First-principles data

r²SCAN run on Al2CuRh2NiTi2 [#115] finished: logarithmic derivative of the magnetic moment with respect to volume = 0.80, B = 185 GPa
r²SCAN+U run on Magnéli phase V8O15 finished: logarithmic derivative of the magnetic moment with respect to volume = 0.25, B = 207 GPa
r²SCAN run on lanthanum cobalt carbide La2CoC4 [#72] finished: logarithmic derivative of the magnetic moment with respect to volume = 3.04, B = 114 GPa
r²SCAN+rVV10 run on nickel vanadium telluride Ni2VTe3 [#11] finished: logarithmic derivative of the magnetic moment with respect to volume = 2.11, B = 30.1 GPa